When the point defect Mo_i in c-boron nitride is calculated with r2SCAN with HSE06 band edges (remark: a lower state may be missing; not converged with the cell's size), the ZPL of the conduction-band-to-defect transition (initial charge state +1) is 3.36 eV, the Franck-Condon shift dFC for capture of an electron by a center of charge +1 is 0.47 eV, the average vibrational quantum for electron capture by a centre of charge +1 is 140 meV, the lower bound on the HR factor for electron capture at charge +1 is 3.4, the classical nonradiative multiphonon (NMP) barrier for electron capture in charge state +1 is 4.43 eV and the PL band width W(300 K) for electron capture by the +1 state is 0.61 eV.
We ran ωB97M-V/SMD//B3LYP-D4 on the aqueous cleavage of the Si-N bond of Si(OH)2-NH in the ring Si(OH)2NH(SiH2NH)3 (a cluster model of silicon nitride) by acid hydrolysis with H3O⁺ (3 further explicit waters, etchant at 1 mol/L, associative path) (remark: this method missed its lab check; the change with temperature is unreliable; ωB97M-V's Si-N barriers are far below those from measured etch rates) and found that its effective activation Gibbs energy at 80 °C (maximum rise above the lowest preceding minimum, reactants included) is 53.4 kJ mol⁻¹, its log10 k (Eyring, per bond, k in s⁻¹, 80 °C, 1 M etchant) is 5.0, its effective activation Gibbs energy at 160 °C (maximum rise above the lowest preceding minimum, reactants included) is 71.2 kJ mol⁻¹ and its log10 k (Eyring, per bond, k in s⁻¹, 160 °C, 1 M etchant) is 4.4.
We ran LAK on r2SCAN geometries on a Zn atom (neighbours O at 1.97, 2.03, 2.07 and 2.19 Å; H at 1.86 Å; nearest metal Zn at 2.96 Å; 1.79 Å from the defect) at an O vacancy holding one H (charge +1; as H on metal; the missing O was bonded to 2 In and 2 Zn; nearest metals Zn at 1.8 Å, In at 2.2 Å, Zn at 2.6 Å, In at 3.1 Å and Ga at 3.1 Å) in non-crystalline In–Ga–Zn oxide with [In]:[Ga]:[Zn] = 3:1:1 (remark: such values missed their lab check; a learned potential made the glass) and found that its zinc-67 quadrupolar coupling C_Q is 16.9 MHz and its EFG asymmetry parameter η is 0.70.
When the gas-phase reaction GaEt3(thf) → GaEt3 + THF (thf: tetrahydrofuran) is calculated with PBE0-D3(BJ) (remark: this method missed its lab check), the bond strength as the dissociation enthalpy at T = 298 K is 55.1 kJ mol⁻¹ and the entropy of reaction at 298 K and 1 bar is 168 J/(mol K).
When the band of the bend of NH bonded to two Si (the higher in wavenumber of 2 such; one mode per cell) at the reacting site before the step N-H* + SiMe3Cl → N-SiMe2Cl* + CH4 on β-Si3N4(0001) with 6.0 NH2 and 6.0 NH per nm² (1.5 nm² cell) is calculated with PBEsol (remark: not checked against measurements), the IR intensity per cell from the dynamic dipole normal to the surface is 8.2 km/mol.
We ran HSE06 on the (Ga_Si–Ga_Si) defect complex in diamond cubic elemental silicon (space group Fd-3m, No. 227) (in its lowest form at each charge) and found that its charge-state transition level (0/-1) referenced to the VBM is 0.55 eV, its pressure coefficient of ε(0/-1) − EV is -15 meV/GPa and its pressure coefficient of the depth of the (0/-1) charge transition level below the conduction band edge is -2 meV/GPa.
When a substitutional fluorine impurity (F_O) in amorphous InGaZnO4 (at an O site originally bonded to Zn at 1.91 Å, In at 2.09 Å, In at 2.18 Å, In at 2.27 Å, Fermi level at the conduction band minimum, against ½F2 and ½O2) is calculated with r2SCAN (remark: a learned potential made the glass; not checked against measurements; one site in one model), the E_f (q = +1) is -0.65 eV.
We ran DLPNO-CCSD(T)/CBS//B3LYP-D4 plus ωB97M-V/SMD solvation with no outer waters on the reduction [Sb(OH)6]⁻ + 2 H⁺ + 2 e⁻ → [Sb(OH)4]⁻ + 2 H2O in aqueous solution (remark: the same calculation in ωB97M-V/SMD missed its lab check; the method's mean absolute error on like measurements is 0.29 V) and found that its standard-state reduction potential referenced to SHE is 0.32 V.
We ran B3LYP-D4/C-PCM with no outer waters on [In(OH)4]- in aqueous media (tetrahedral, singlet) and found that its O–H bond length for the most positively charged H is 0.969 angstrom, its zero-point energy (ZPE) is 126.4 kJ mol⁻¹, its harmonic wavenumber of the symmetric In–ligand stretch is 500 cm^-1 and its CN(In) is 4.
We ran RPBE//rev-vdW-DF2 on the reaction cyclo[C(CH3)CH2CH2CHCH]* → MeCpH* + H* on Ru(0001) (MeCpH: 1-methylcyclopentadiene) (remark: not checked against measurements) and found that its energy change of the surface reaction, each species adsorbed on its own is -0.38 eV.
When tetragonal (P4mm) PbTiO3(001) sandwiched between RuO2-terminated SrRuO3(001) electrodes under short-circuit conditions (21 cation planes thick, ending in PbO, cubic perovskite SrRuO3 strained to fit the film, abrupt single-domain model) is calculated with spin-polarized r2SCAN+rVV10 on geometries relaxed without spin (remark: the same calculation in r2SCAN+rVV10 missed its lab check; carriers spilled into the film in r2SCAN+rVV10, so barriers and fields reflect a pinned band edge, not the interface; includes any change in the interface's bonding), the Φn(P away from electrode) − Φn(P toward electrode) is 1.37 eV.
When an O atom (bonded to 3 In; to 4 In without the defect; 2.29 Å from the defect) at interstitial H (charge +1; as a hydroxyl; nearest metals In at 2.5 Å, In at 2.6 Å, In at 2.7 Å, In at 2.9 Å and In at 3.1 Å) in non-crystalline In–Ga–Zn oxide with [In]:[Ga]:[Zn] = 10:1:1 is calculated with LAK on r2SCAN geometries (remark: such values missed their lab check; a learned potential made the glass; includes a lasting rearrangement of the glass), the ¹⁷O quadrupolar coupling constant C_Q is -2.53 MHz.
We ran HSE06 on r2SCAN geometries on an O atom (neighbours Zn at 1.94 Å (which has 4 O), In at 2.05 Å (4 O), In at 2.15 Å (6 O), Zn at 2.42 Å (5 O); 2.96 Å from the defect) at an O vacancy (charge +1; the missing O was bonded to 3 In; nearest metals In at 2.2 Å, In at 2.2 Å, In at 2.4 Å, Zn at 3.2 Å and Zn at 3.4 Å) in amorphous ternary oxide containing indium and zinc in a mole ratio of 1 to 1 (remark: a learned potential made the glass; it may ionize in a larger cell; this form is never the stable one in HSE06) and found that its local s spin magnetization inside the PAW sphere is 0.007 electrons and its on-site p spin magnetisation within the PAW radius is 0.046 electrons.
When breakdown of CHNC already adsorbed on rhodium (111) into CH* and CN* is calculated with harmonic transition-state theory on rev-vdW-DF2 (remark: this method missed its lab check on barriers), the log10 of the forward rate constant in s⁻¹ at 200 °C is 7.7, the log10 of the forward rate constant in s⁻¹ at 300 °C is 8.7, the log10 of the forward rate constant in s⁻¹ at 400 °C is 9.4 and the base-10 logarithm of the per-site reverse rate constant in s⁻¹ at 300 °C and unit coverages is 1.6.
We ran r2SCAN+rVV10 on pseudomorphic Cu/Al(111) (2 monolayers) and found that its work function, φ is 4.44 eV, its minimum first-layer–substrate Al distance is 2.53 angstrom, its magnitude of the Hirshfeld spin population N↑ − N↓ per atom in the top layer is 0.00 Bohr magnetons and its εd − EF (top layer) is -2.31 eV.
We ran optB88-vdW//rev-vdW-DF2 on the overall reaction Mo(CH2CHCHCH2)3(g) + 24 N2O(g) → Mo(s) + 12 CO2(g) + 9 H2(g) + 24 N2(g) (remark: this method missed its lab check, putting depositions too far uphill) and found that its reaction energy without zero-point or thermal corrections is -57.25 eV, its ΔG at 200 °C with each gas at 1 bar is -73.21 eV, its ΔG at 300 °C with each gas at 1 bar is -75.99 eV and its ΔG at 400 °C with each gas at 1 bar is -78.84 eV.
When the band of the antisymmetric Mo-Cl stretch of Cl bonded to Mo (mixed with the skeletal bend at Mo bonded to four Cl and two O; skeletal bend at Si bonded to four O; 2 modes per cell) at the reacting site before the step O-H* + O-MoCl4* → (O)2MoCl3* + HCl (earlier: MoCl5 binds at O-H and loses Cl as HCl) on OH-terminated amorphous SiO2 (4.1 OH nm⁻²) (1.5 nm² cell) is calculated with PBEsol (remark: not checked against measurements; one small patch, and a learned potential made the glass; less sure, as it couples to atoms that were held), the IR intensity per cell from the dynamic dipole normal to the surface is 11 km/mol.
We ran scalar-relativistic ωB97M-V on an isolated system of one neutral potassium atom and one neutral tellurium atom (lowest electronic state found, classical scattering by the repulsive part of the potential, by centre-of-mass energy) (remark: not checked against measurements) and found that its momentum-transfer cross section at 100 eV is 4.93 Å², its momentum-transfer cross section at 300 eV is 2.89 Å², its momentum-transfer cross section at 1000 eV is 1.44 Å² and its momentum-transfer cross section at 3000 eV is 0.706 Å².
When a Si dangling bond (backed by two Si and one O) near the interface of SiO2 on Si(001) under 1.5% biaxial compression (0.8 Å into the Si from interface 2) is calculated with HISS (remark: one site in one model; the same calculation in HSE06 failed its lab check), the defect effective U parameter centered on charge state 0 is 0.98 eV.
When OCHNCHO* on Cu(111) is calculated with rev-vdW-DF2, the shortest interfacial O–Cu bond, adsorbate O to surface Cu is 2.10 angstrom, the shortest interfacial N–Cu bond, adsorbate N to surface Cu is 1.99 angstrom, the d_O–C of the adsorbed species is 1.24 angstrom, the d_C–H of the adsorbed species is 1.11 angstrom and the d_C–N of the adsorbed species is 1.35 angstrom.
We ran rev-vdW-DF2//r2SCAN+rVV10 on Mo(CO)6 adsorbed on a full inhibitor layer of 3-hexyne (bound by hexyne → C6H9* + ½ H2; 3.4 per nm²) on clean (110) facet of W (1.48 nm² cell) (remark: not checked against measurements) and found that its molecular ΔE_ads (negative for binding) is -0.36 eV.
We ran B3LYP-D4/C-PCM with 12 explicit outer waters on the aqueous [Ni(C6H4NO2)(H2O)4]⁺ ion (octahedral, triplet, ligand bound by 1 carboxyl O and 1 ring N; ligand, in any protonation state: picolinate) and found that its mean Ni–O_carboxyl distance is 2.056 angstrom, its average Ni–N(ring) bond length is 2.061 angstrom, its average Ni–O distance to the coordinated water molecules is 2.119 angstrom, its number of hydrogen bonds accepted from the solute by outer-shell water molecules is 7 and its H-bond count with outer waters (solute as acceptor) is 5.
We ran HSE06 on wurtzite GaN co-doped with Be (12.5% of cation sites) and Hf (12.5% of cation sites) (stress-free, one quasi-random Ga36Be6Hf6N48 cell) (remark: not checked against measurements) and found that its unit-cell parameter a is 3.205 angstrom and its lattice parameter c is 5.102 angstrom.
When cobalt interstitial migration in m-hafnium dioxide (path: the lowest for long-range travel along one line, charge +2) is calculated with PBEsol (remark: a change of spin could lower the barrier; not checked against measurements), the activation barrier for hopping is 3.13 eV.